gaseous SiF2BrI (name: bromodifluoroiodosilane) was studied in ωB97M-V without VV10//ωB97X-D3(BJ) (remark: not checked against measurements), where its mean static electronic polarizability equals 11.5 Å³.

A Ba atom occupying an In lattice site in zincblende InP [F$\bar{4}$3m, #216] was studied in r2SCAN+rVV10 with HSE06 band edges (remark: unreliable, as a larger cell changes the relaxation energy greatly; this method missed its lab check on levels), where its mean phonon energy (hole capture at charge -1) equals 17 meV.

Within ωB97X-D3(BJ), gaseous n-Si4H10 (name: tetrasilane) is found to have a Hirshfeld charge on each SiH3 group of 0.00 e and a Hirshfeld charge on each SiH2 group of 0.00 e.

An O atom (neighbours Ga at 1.81 Å (which has 4 O), Zn at 1.90 Å (3 O), In at 2.04 Å (5 O); 3.02 Å from the defect) at an O vacancy (charge +1; the missing O was bonded to 1 Ga and 3 Zn; nearest metals Zn at 1.8 Å, Zn at 1.8 Å, Zn at 2.1 Å, Ga at 2.7 Å and In at 3.5 Å) in a-InGaZnO (In:Ga:Zn = 1:2:1) was studied in HSE06 on r2SCAN geometries (remark: not checked against measurements; a learned potential made the glass; it may ionize in a larger cell; this form is never the stable one in HSE06), where its isotropic ¹⁷O hyperfine coupling equals -68.8 MHz, its principal ¹⁷O hyperfine value (smallest in size) equals -63.0 MHz, its principal ¹⁷O hyperfine value (middle in size) equals -63.3 MHz and its principal ¹⁷O hyperfine value (largest in size) equals -80.3 MHz.

Within detailed balance with unit sticking on r2SCAN+rVV10//rev-vdW-DF2, AlH$_2$Cl* on W(110) (remark: the same calculation in rev-vdW-DF2 missed its lab check on binding energies; some starts fell apart, so it may be short-lived) is found to have a log10 of the desorption rate constant in s⁻¹ (200 °C) of -23.7, a log10 of the desorption rate constant in s⁻¹ (300 °C) of -16.7 and a log10 of the desorption rate constant in s⁻¹ (400 °C) of -11.9.

Within scalar-relativistic MP2, an isolated pair of neutral Cu and La atoms (lowest electronic state found, classical scattering by the repulsive part of the potential, by centre-of-mass energy) (remark: not checked against measurements; less sure, as one determinant describes the pair poorly) is found to have a momentum-transfer cross section (at 100 eV) of 4.28 Å², a momentum-transfer cross section (at 300 eV) of 2.77 Å², a momentum-transfer cross section (at 1000 eV) of 1.59 Å² and a momentum-transfer cross section (at 3000 eV) of 0.847 Å².

The reaction SiMe3(NMe2) → C5H14NSi* + H* (by C-H scission; SiMe3(NMe2) = (dimethylamino)trimethylsilane) on clean Cu(100) (surface cell area 1.01 nm², p = 10 Pa) was studied in transition-state theory on rev-vdW-DF2//r2SCAN+rVV10 (remark: this method missed its lab check on sticking probabilities), where its Arrhenius activation energy of the reaction from the adsorbed state (250 °C) equals 1.08 eV, its log10 of the rate constant of the reaction from the adsorbed state in s⁻¹ (250 °C) equals 1.8, its log10 of the reverse rate constant in s⁻¹ (250 °C) equals 5.9 and its log10 of the reaction probability per collision (250 °C) equals -9.4.

the cobalt–tungsten neutral-atom pair in isolation (zero of energy at infinitely separated atoms, lowest electronic state obtained) was studied in scalar-relativistic LDA (remark: not checked against measurements), where its interaction energy (0.3 Å apart) equals 10854.8 eV, its interaction energy (0.35 Å apart) equals 7165.9 eV, its interaction energy (0.4 Å apart) equals 4828.2 eV, its interaction energy (0.45 Å apart) equals 3356.2 eV, its interaction energy (0.5 Å apart) equals 2399.3 eV and its interaction energy (0.6 Å apart) equals 1283.3 eV.